Calculations on the band of the bend of OH bonded to Hf (one mode per cell) at the reacting site before the step O-H* + ZrCl4 → O-ZrCl3* + HCl on hydroxylated monoclinic HfO2(-111) with terminal and bridging OH densities of 2.3 and 2.3 nm⁻² respectively (1.3 nm² cell) with rev-vdW-DF2 (remark: not checked against measurements) yield an infrared intensity (per cell, field normal to the surface) of 23 km/mol.

With r2SCAN+rVV10, we obtain for polar orthorhombic Hf0.25Zr0.75O2 (space group 29) with cation-site Sr at 6.25% and compensating O vacancies on 3.12% of the O sublattice (stress-free, one quasi-random Zr23Hf7Sr2O62 cell, single domain, axis 1 the long one and 3 along the polarization as counted from fluorite) (remark: not checked against measurements) an elastic constant C11 of 348 GPa, an elastic constant C22 of 339 GPa, an elastic constant C33 of 344 GPa, an elastic constant C23 of 112 GPa, an elastic constant C13 of 109 GPa and an elastic constant C12 of 135 GPa.

With DD-r2SCAN, we obtain for a Mg–vacancy defect pair (Mg_Ga–Va_N) in GaN (net spin 0 μB at charge +2 and 1 μB at charge +1) (remark: one charge is never the lowest (negative U); such values missed their lab check) an emission width at 0 K (electron capture at charge +2) of 0.42 eV.

Calculations on the protonolysis reaction Si(NH2)(OCH3)3(g) + NH3(g) → Si(NH2)2(OCH3)2(g) + CH3OH(g) with ωB97M-V//ωB97X-D3(BJ) yield a reaction enthalpy at 298 K of 44.0 kJ/mol, a Gibbs energy of reaction at 100 °C and 1 bar of 38.6 kJ/mol, a Gibbs energy of reaction at 200 °C and 1 bar of 36.2 kJ/mol, a Gibbs energy of reaction at 300 °C and 1 bar of 33.6 kJ/mol and a Gibbs energy of reaction at 400 °C and 1 bar of 30.8 kJ/mol.

With optB88-vdW//rev-vdW-DF2, we obtain for CH3CH2O adsorbed on Mo(110) precovered with 1.8 CH2CHCHCH2 per nm² (1.12 nm² cell) (remark: the same calculation in rev-vdW-DF2 missed its lab check on clean surfaces; the layer has a lower arrangement that the search missed) a formation energy (against CH4(g), H2O(g) and H2(g)) of -0.18 eV and a change in adsorption energy from the clean surface (positive if weaker) of 0.09 eV.

With HSE06 on r2SCAN geometries, we obtain for amorphous SiO2 with one added Ti atom (charge +3, Fermi level at mid-gap, mean over cells' lowest sites) (remark: not checked against measurements; a learned potential made the glass) a solution energy (against a free Ti atom) of -1.66 eV.

With DD-r2SCAN, we obtain for Ir on Ga's site in zinc-blende GaAs (F-43m) (net spin 2 μB at charge 0 and 3 μB at charge -1) (remark: the spin is unsure; such values missed their lab check) a relaxation energy (charge 0, from the geometry of charge -1) of 0.13 eV, a Huang Rhys factor (charge 0, from the geometry of charge -1) of 8.7, an effective phonon energy (charge 0, along the 0/-1 configuration coordinate) of 14 meV, a relaxation energy (charge -1, from the geometry of charge 0) of 0.14 eV, a Huang Rhys factor (charge -1, from the geometry of charge 0) of 8.9 and an effective phonon energy (charge -1, along the 0/-1 configuration coordinate) of 14 meV.

Calculations on the reaction Si-O + HBr → Si-Br + H-O of one molecule with one Si-O bond in amorphous phase of Si4O5N2 (at one 1.66 Å bond picked as typical, with the attacked Si bonded to 3 O and 1 N, and the leaving O to 2 Si at an angle of 93° to the bond) with r2SCAN+rVV10 (remark: barely checked against measurements; a learned potential made the glass; probably about 0.2 eV too low, to judge by coupled cluster on molecules; the attacked bond doesn't fully break) yield a transition-state energy (relative to the free gas and the empty glass) of 2.12 eV and an activation barrier (from the molecule's lowest state beside the bond) of 0.76 eV.

Calculations on a surface In atom (bonded to 3 P, and to O of the adsorbate; 0.4 Å below the adsorbate-free surface's top heavy atom) beside reacted H2O2 (split into O (on P) and H2O (on In)) on bare InP(110) (coverage 0.68 per nm²) with r2SCAN on r2SCAN+rVV10 geometries (remark: other products may be lower) yield a Bader charge of In (ground state) of 1.05 e and a Bader charge of In (with the core hole, counting its charge) of 1.22 e.

With rev-vdW-DF2, we obtain for the band of the antisymmetric C-H stretch of CH3 bonded to N (the lower in wavenumber of 2 such; 2 modes per cell) at the reacting site before the step (O)2Hf(NEtMe)2* + H2O → (O)2Hf(NEtMe)(OH)* + HNEtMe (earlier: Hf(NEtMe)4 binds at O-H and loses NEtMe as HNEtMe, then the grafted group loses NEtMe as HNEtMe to another O-H) on a-SiO2 surface at a coverage of 4.1 OH/nm² (1.5 nm² cell) (remark: one small patch, and a learned potential made the glass) a mean length of the stretching bonds of 1.109 Å.

With transition-state theory with Eckart tunneling on r2SCAN-D4//ωB97X-D3(BJ), we obtain for the gas-phase protolysis Ir(hfac)(CO)2 + N2H4 → Ir(NH2NH)(CO)2 + Hhfac (Hhfac: hexafluoroacetylacetone (enol), hfac: hexafluoroacetylacetonate) (remark: the same calculation in ωB97M-V missed its lab check on rates) a log10 of the rate constant in cm³ molecule⁻¹ s⁻¹ (100 °C, high-pressure limit) of -21.0, a log10 of the rate constant in cm³ molecule⁻¹ s⁻¹ (200 °C, high-pressure limit) of -19.7, a log10 of the rate constant in cm³ molecule⁻¹ s⁻¹ (300 °C, high-pressure limit) of -18.9 and a log10 of the rate constant in cm³ molecule⁻¹ s⁻¹ (400 °C, high-pressure limit) of -18.3.

Calculations on gaseous ZnCl2(py) (name: dichloro(pyridine)zinc) with binary-encounter-Bethe (BEB) theory on G0W0 levels//ωB97X-D3(BJ) (remark: this method missed its lab check) yield a peak total electron-impact ionization cross section of 21.9 Å².

With RPBE on r2SCAN geometries, we obtain for the recoil ejection of RuO from the surface of (0001)-oriented ruthenium with 1.3 × 10¹⁴ oxygen atoms/cm² added to its bare surface (kick along the outward normal to the group RuO as a whole with ligands that it shared with its neighbours, which has 9 Ru-Ru and 2 O-Ru bonds to the surface and whose Ru lies 1.09 Å below the highest atom, 0.76 nm² cell at 0 K) (remark: the same calculation in r2SCAN missed its lab check on differences between elements' cohesive energies) a frozen-atom removal energy (to take neutral RuO far away with every atom frozen) of 8.58 eV.

Calculations on an O atom (bonded to 1 In and 2 Ga; 2.89 Å from the defect) at an O vacancy (charge +2; the missing O was bonded to 1 In and 2 Ga; nearest metals Ga at 1.8 Å, Ga at 2.3 Å, In at 2.5 Å, In at 3.1 Å and In at 3.4 Å) in amorphous In-Ga-O with In:Ga = 1:1 with LAK on r2SCAN geometries (remark: such values missed their lab check; a learned potential made the glass) yield a quadrupole coupling C_Q of ¹⁷O of 5.22 MHz.

With HSE06-D3//r2SCAN+rVV10, we obtain for SiH3(NMe2) adsorbed on a free monolayer of MoSe2 (coverage 0.66 per nm², intact) (remark: not checked against measurements) an adsorption energy (negative if bound) of -0.65 eV.

Calculations on gaseous Pt(vtms)(CO)2 (name: dicarbonyl(vinyltrimethylsilane)platinum) with ωB97M-V//ωB97X-D3(BJ) (remark: not checked against measurements) yield a vertical ionization energy of 8.77 eV, an adiabatic ionization energy of 7.99 eV, a vertical electron affinity of 0.28 eV, an adiabatic electron affinity of 0.46 eV and an anion vertical detachment energy of 0.65 eV.